Calculated properties

crystal & symmetry & case & method & remark & result \\
\hline
CuZn$_{2}$ & Fd-3m & - & GGA-PBE & - & atomic volume 14 A^3/atom \\
La2Ir2Ga3Sb3 & Cm & - & PET-MAD-S 1.6 (machine-learned potential) & - & G$_{VRH}$ 28.80 GPa; Hill Young's modulus E$_{H}$ 77.67 GPa \\
MoPdSe$_{4}$ & P2/m & lattice fixed to that of PtMoSe$_{4}$ & rev-vdW-DF2 & - & density of states within about 0.2 eV of the Fermi energy 0.668 states/eV per atom \\
Hf$_{2}$Si$_{4}$TaZr & Pmmm & at p = 12 GPa & PET-MAD-S 1.6 (machine-learned potential) & - & atomic volume 16 A^3/atom \\
Na$_{2}$Sb$_{2}$Se$_{3}$Te & Pm & -1% (001) biaxial strain & HSE06@PBE & - & calculated band gap 1.2 eV \\
GeSi4 & R3m & +2% biaxial strain in the (10-10) plane, other dimensions held & Tersoff (force field) & - & E$_{strained}$ − E$_{unstrained}$ 11.07 meV atom⁻¹; mean in-plane stress σ$_{∥}$ (positive = tensile) 4.147 GPa \\
GeO$_{8}$Si$_{2}$Sn & C2 & uniaxially strained by -2% along [100] & GGA-PBE & - & directionally averaged hole effective mass (harmonic mean) 3.546 m_0; E$_{strained}$ − E$_{unstrained}$ 0.766 meV atom⁻¹; axial stress under uniaxial loading (tensile positive) -0.583 GPa \\
Cs2PbSnBr6 & P4/mmm & -2.4% biaxial strain in the (110) plane & PBE0 & - & calculated minimum direct band gap 2.238 eV \\
GaAs & P63/mmc & - & GGA-PBEsol & doubtful & total energy per atom referenced to the wurtzite (B4) structure 264.9 meV atom⁻¹ \\
Nb$_{2}$O$_{9}$SnSr$_{3}$ & P4/mmm & - & MACE-MPA-0 (machine-learned potential) & - & B$_{0}$ 146 GPa \\
CeO$_{6}$SnSr$_{2}$ & P4/mmm & at p = 9 GPa & PET-OMat-S+D3(BJ) (machine-learned potential) & - & atomic volume 14 A^3/atom \\
Ta2NbN3 & Cm & +2% biaxial strain in the (001) plane & revTPSS & doubtful & density of states within about 0.2 eV of the Fermi energy 0.045 states/eV per atom \\